First-principles data

formula	symmetry	case	method	calculated VBM–CBM gap [eV]
cubic Al27P26N	F-43m	start: r²SCAN	GW (G0W0 from r2SCAN)	2.57
alpha-CuV2O6	-	-	r2SCAN+rVV10	1.30